First-principles data

K2CaP4O12 (I-4) by r2SCAN meta-GGA → volume 14.4 Å³/atom
Na2Sr2W3O12 (R32) by HSE06 hybrid DFT → volume 21.1 Å³/atom
Li2MgPtSi (R3m) by r2SCAN meta-GGA → volume 15.0 Å³/atom
PuCm2O5 (R-3m, no. 166) by r2SCAN meta-GGA → volume 14.3 Å³/atom
BiHSrZn (P3m1, no. 156) by HSE06 hybrid DFT → volume 22.6 Å³/atom
Li2NdTl (Fm-3m, no. 225) by r2SCAN meta-GGA → volume 21.2 Å³/atom
Ca2Mn2O7Sc (P1, no. 1) by r2SCAN+U → volume 10.9 Å³/atom
CaSb (Fm-3m, no. 225), without spin polarization by r2SCAN+rVV10 → volume 32.2 Å³/atom
BNi4Yb (P6/mmm, no. 191) by r2SCAN meta-GGA → volume 12.0 Å³/atom
AsP2SbSe6 (Cm, no. 8) by vdW-DF-cx → volume 22.9 Å³/atom
Cs3K2NaSb2 (Pmn21, no. 31) by DFT (PBE) → volume 47.8 Å³/atom
K2NaSb (P42/mmc) by r2SCAN+rVV10 → volume 32.7 Å³/atom